trigonal Y$_3$BiSe$_2$ (space group P-3m1, no. 164) was studied in DFT-r2SCAN, where its bulk modulus equals 74 GPa.